Computed values

As measured, AgInTe2 (chalcopyrite, I-42d) has a band gap of 0.96 eV.
Q: What does WC give for AgInTe2 (silver indium ditelluride) (space group I-42m, no. 121)?
A: The calculated band gap is 0.98 eV.

Q: What does PBEsol give for CuPd3Mn2 (space group P4/mmm, no. 123)?
A: The total magnetic moment per atom is 0.00 Bohr magnetons per atom.